r²SCAN+rVV10 predicts that the reaction Ga* + F* + SiBr4(g) → GaBr* + SiFBr3(g) at a top Ga atom (originally bonded to 5 F) on five-coordinate site of GaF₃(011̄2) (2.01 nm² cell) (remark: not checked against measurements; a state may be metastable) has a ΔE_uptake of the ligand of -0.79 eV.